DFT results

HSE06 hybrid DFT gives rhombohedral KSnF₃ [R-3] a formation energy of -2.56 eV/atom.